Computed values

With r²SCANh, we obtain for CaCuO2Br (No. 107) a total magnetic moment per atom of 0.00 Bohr magnetons per atom.
With r²SCAN, we obtain for Ni3P-type Ta3Ge a total magnetic moment per atom of 0.00 Bohr magnetons per atom.
With HSE06, we obtain for MgGeO3 ilmenite a formation energy of -2.20 eV atom⁻¹. When MgGeO3 (phase not stated) is measured, the formation enthalpy is -1208.3 kJ/mol (298 K).
With PBE, we obtain for Ba(IO3)2 (No. 15) (treated as non-magnetic) a formation energy of -1.05 eV atom⁻¹. In the lab, Ba(IO3)2 (C2/c) shows a formation enthalpy of -997.5 kJ/mol (298 K).